DFT results

We ran r²SCAN+rVV10 on La2C2Te (113) (Cmcm, No. 63) and found that its γ_surf is 1.02 J m-2.
We ran r²SCAN+rVV10 on Cs2PbO2 (100) (P2_1/c, No. 14) and found that its γ_surf is 0.26 J m-2.
When HfIrSi (112) (Pnma, No. 62) is calculated with r²SCAN, the γ_surf is 2.17 J m-2.
We ran r²SCAN on NaCl-type vanadium monohydride (211) and found that its γ_surf is 2.13 J m-2.
We ran r²SCAN+rVV10 on the (100) surface of TiNiSi-type LaPtSn (Pnma) and found that its γ_surf is 1.28 J m-2.
We ran rev-vdW-DF2 on BaTeI (40-1) (C2/m, No. 12) and found that its γ_surf is 0.24 J m-2.
When alpha-tungstic oxide (110) (P4/nmm, No. 129) (different surface termination) is calculated with r²SCAN (remark: may be polar), the γ_surf is 1.78 J m-2.
We ran r²SCAN+rVV10 on Th2Ge2As (001) (I4/mmm, No. 139) (different surface termination) and found that its γ_surf is 0.99 J m-2.
We ran r²SCAN+rVV10 on YPd3H (111) (Pm-3m, No. 221) and found that its γ_surf is 1.14 J m-2.
When the (001) surface of Cs2Pt2Sn (Immm) is calculated with GGA-PBE, the γ_surf is 0.03 J m-2.
We ran r²SCAN+rVV10 on Cs2PdI2Cl4 (312) (I4/mmm, No. 139) and found that its γ_surf is 0.29 J m-2.
When Sc2Hf2HO (101) (P-4m2, No. 115) is calculated with GGA-PBE, the γ_surf is 1.17 J m-2.
When CsCl-type LaIn (100) (Pm-3m, No. 221) is calculated with r²SCAN, the γ_surf is 1.11 J m-2.
We ran r²SCAN on LiY2Rh3 (10-14) (R-3m, No. 166) and found that its γ_surf is 1.50 J m-2.
We ran r²SCAN+rVV10 on Sc2Pt2Hg (001) (Pmmn, No. 59) and found that its γ_surf is 0.65 J m-2.
We ran r²SCAN on TiNb7B8S8 (0001) (P3m1, No. 156) and found that its γ_surf is 0.56 J m-2.
We ran r²SCAN+rVV10 on half-Heusler MgPtSb (110) and found that its γ_surf is 1.17 J m-2.
We ran r²SCAN on LaRuGe3 (100) (I4mm, No. 107) and found that its γ_surf is 1.17 J m-2.
When Nd4Ti3O12 (0001) (R-3, No. 148) is calculated with r²SCAN, the γ_surf is 1.06 J m-2.
When NaPdH (110) (P4/mmm, No. 123) is calculated with r²SCAN, the γ_surf is 0.41 J m-2.
When KIr2B2 (001) (I4/mmm, No. 139) is calculated with r²SCAN+rVV10, the γ_surf is 0.59 J m-2.
We ran r²SCAN+rVV10 on the (100) surface of LiAsO3 (lithium metaarsenate) (C2/c, No. 15) and found that its γ_surf is 0.58 J m-2.
We ran r²SCAN on the (111) surface of Ba2Rh5B4 (Fddd) and found that its γ_surf is 1.19 J m-2.
We ran r²SCAN+rVV10 on the (013) surface of Th2GeSi3 (Imm2) and found that its γ_surf is 1.03 J m-2.
When PoOBr2 (102) (P2_1/m, No. 11) is calculated with r²SCAN+rVV10, the γ_surf is 0.20 J m-2.
When Zr2AlN MAX phase (10-11) is calculated with r²SCAN+rVV10, the γ_surf is 1.97 J m-2.
We ran r²SCAN+rVV10 on NiAs-type scandium monotelluride (10-12) and found that its γ_surf is 0.89 J m-2.
We ran r²SCAN+rVV10 on K2Pd7Sb2 (0001) (P321, No. 150) and found that its γ_surf is 0.17 J m-2.
When Li2HfPtSb2 (001) (P-4m2, No. 115) is calculated with r²SCAN+rVV10, the γ_surf is 0.39 J m-2.
We ran r²SCAN+rVV10 on LiLa2Ru (111) (Fm-3m, No. 225) (remark: perhaps lowered by a distortion) and found that its γ_surf is 0.64 J m-2.
When WOsB4 (10-10) (P-6m2, No. 187) is calculated with r²SCAN, the γ_surf is 2.88 J m-2.
We ran GGA-PBE on LiReIr2 (0001) (P-6m2, No. 187) (different surface termination) and found that its γ_surf is 1.30 J m-2.